HSE run on SnVO4 (I41md) finished: high-frequency dielectric constant ε_∞ = 5.41, refractive index n = 2.33, optical birefringence = 0.051, below-gap reflectance = 0.159, electronic polarisability = 9.35 Å³ per formula unit
r²SCAN+rVV10 run on Cs6K3AlSb4 (P63/mmc), at 300 K finished: frequency ω at which the normalized cumulative κ_L reaches 50% = 23 cm-1, frequency ω at which the normalized cumulative κ_L reaches 90% = 62 cm-1
r²SCAN run on SrAl₂SiO₃N₂ (P2₁2₁2₁) finished: per-axis rms displacement of Sr atoms from equilibrium at 298 K = 0.090 angstrom, per-axis rms displacement of Al atoms from equilibrium at 298 K = 0.064 angstrom, per-axis rms displacement of Si atoms from equilibrium at 298 K = 0.059 angstrom, per-axis rms displacement of O atoms from equilibrium at 298 K = 0.090 angstrom, per-axis rms displacement of N atoms from equilibrium at 298 K = 0.077 angstrom
r²SCAN run on Ti₂O(PO₄)₂ (C2/m), T/K = 300 finished: lattice contribution to the thermal conductivity along a within one grain of size 100 nm = 3.0 W m-1 K-1, κ_L along b in a single 100 nm grain = 6.0 W m-1 K-1, intragranular κ_lat along the c axis (grain size 100 nm) = 2.4 W m-1 K-1
r²SCAN run on Sc₂MgGe₂ (P4/mbm) finished: electron–phonon coupling constant λ = 0.19, Σλ_ν/λ for the three lowest phonon branches (ν = 1–3) = 11 %, superconducting critical temperature T_c = 0.00 K, anisotropic superconducting transition temperature = 0.00 K, Sommerfeld constant γ including the electron-phonon factor (1 + λ) = 3.8 mJ/(K² mol of formula units), N_↑(E_F) + N_↓(E_F) = 0.27 per eV per atom
r²SCAN + spin-orbit coupling run on beta-silver cadmium iodide (I4̄2m), n-type carriers finished: 900 K Seebeck coefficient when doped to 1e+18 carriers per cubic centimeter = -474 μV/K, 900 K Seebeck coefficient when doped to 1e+19 carriers per cubic centimeter = -280 μV/K, 900 K Seebeck coefficient when doped to 1e+20 carriers per cubic centimeter = -116 μV/K
HSE06 + spin-orbit coupling run on AgAuTeSe₃ (P2₁/m) finished: Seebeck coefficient along the most conductive principal axis at 300 K without doping = -337 μV/K, Seebeck coefficient along the most conductive principal axis at 600 K without doping = -196 μV/K, Seebeck coefficient along the most conductive principal axis at 900 K without doping = -161 μV/K, 300 K undoped thermopower along the axis of second-highest σ = 379 μV/K, 600 K undoped thermopower along the axis of second-highest σ = 224 μV/K, 900 K undoped thermopower along the axis of second-highest σ = 148 μV/K
r²SCAN run on YWB₄ (Pbam) finished: maximum polar-mode LO frequency ω_LO = 837 cm-1
r²SCAN run on Ca2SnO4 (Imma) finished: rms vibrational amplitude of Ca in the a direction at 298 K = 0.080 angstrom, root mean square displacement (RMSD) of Ca along the crystallographic b axis at 298 K = 0.084 angstrom, square root of the c-axis mean-square displacement (MSD) of Ca at 298 K = 0.080 angstrom, rms vibrational amplitude of Sn in the a direction at 298 K = 0.061 angstrom, root mean square displacement (RMSD) of Sn along the crystallographic b axis at 298 K = 0.072 angstrom, square root of the c-axis mean-square displacement (MSD) of Sn at 298 K = 0.064 angstrom
r²SCAN run on YCoGe₂ (Cmcm) finished: average self-force constant of Y = 91 N/m, average self-force constant of Co = 182 N/m, average self-force constant of Ge = 142 N/m
r²SCAN run on Ba₂LaRuO₆ (C2/m) finished: frequency of the highest phonon mode = 744 cm-1, average phonon frequency = 270 cm-1, θ_D (from mean phonon frequency) = 518 K, largest gap in the phonon spectrum = 114 cm-1, zero-point vibrational energy = 50.2 meV atom⁻¹, specific heat capacity at constant volume c_V (T = 298 K) = 0.343 J/(g K)
HSE06 + spin-orbit coupling run on MgZnSn₂As₄ (I4̄), n-type carriers finished: 900 K Seebeck coefficient when doped to 1e+18 carriers per cubic centimeter = -335 μV/K, 900 K Seebeck coefficient when doped to 1e+19 carriers per cubic centimeter = -177 μV/K, 900 K Seebeck coefficient when doped to 1e+20 carriers per cubic centimeter = -127 μV/K